With r²SCAN on HSE06 geometries, we obtain for a Si-site vacancy complexed with an O-on-C substitution (V(Si)–O(C)) in 3C-silicon carbide [F-43m, #216] (3C polytype, charge -1, spin 1/2, about Cs symmetry, nucleus: Si with 4 C at 1.83 to 1.91 Å, 1.83 Å from the atom with the most spin, mean of 2 alike) (remark: the isotropic part lacks core polarization) an isotropic hyperfine constant a(²⁹Si) of 29.4 MHz and an anisotropic HF interaction constant b for ²⁹Si (defined by A∥ = a + 2b) of 0.90 MHz.
With DD-PBE0 on HSE06 geometries, we obtain for N at a substitutional site complexed with C at a substitutional site (N(Si)–C(Si)) in silicon (charge 0, spin 1/2, about C3v symmetry, nucleus: Si with 4 Si at 2.35 to 2.36 Å, 5.54 Å from the atom with the most spin, mean of 3 alike) (remark: sensitive to the k-mesh; rough, as it's sensitive to the k-mesh; the isotropic part lacks core polarization) an isotropic hyperfine constant a(²⁹Si) of -5.22 MHz and an anisotropic HF interaction constant b for ²⁹Si (defined by A∥ = a + 2b) of -1.73 MHz.
With r²SCAN on HSE06 geometries, we obtain for interstitial C (C(i)) in β-silicon nitride [P63/m, #176] (charge +1, spin 1/2, about C1 symmetry, nucleus: Si with 4 N at 1.70 to 1.73 Å, 2.54 Å from the atom with the most spin) (remark: the isotropic part lacks core polarization) an isotropic hyperfine constant a(²⁹Si) of -85.2 MHz and an anisotropic HF interaction constant b for ²⁹Si (defined by A∥ = a + 2b) of -5.40 MHz.
Calculations on interstitial F (F(i)) in alpha-quartz silica (charge 0, spin 1/2, about C1 symmetry, nucleus: Si with 4 O at 1.59 to 1.62 Å, 3.63 Å from the atom with the most spin) with r²SCAN on HSE06 geometries (remark: the isotropic part lacks core polarization) yield an isotropic hyperfine constant a(²⁹Si) of -7.78 MHz and an anisotropic HF interaction constant b for ²⁹Si (defined by A∥ = a + 2b) of -1.65 MHz.
With DD-PBE0 on HSE06 geometries, we obtain for a silicon–germanium divacancy (V(Si)–V(Ge)) in zinc-blende SiGe (an ordered alloy, charge -3, spin 1/2, about C1 symmetry, nucleus: Si with 4 Ge at 2.41 to 2.45 Å, 5.69 Å from the atom with the most spin) (remark: sensitive to the k-mesh; the isotropic part lacks core polarization) an isotropic hyperfine constant a(²⁹Si) of -31.0 MHz and an anisotropic HF interaction constant b for ²⁹Si (defined by A∥ = a + 2b) of -4.75 MHz.
Calculations on a N-site vacancy complexed with a F-on-O substitution (V(N)–F(O)) in disilicon dinitride oxide [Cmc21, #36] (charge -1, spin 1/2, about C1 symmetry, nucleus: Si with 1 O at 1.63 Å and 3 N at 1.72 to 1.73 Å, 2.99 Å from the atom with the most spin) with DD-PBE0 on HSE06 geometries (remark: the isotropic part lacks core polarization) yield an isotropic hyperfine constant a(²⁹Si) of -32.5 MHz and an anisotropic HF interaction constant b for ²⁹Si (defined by A∥ = a + 2b) of -1.99 MHz.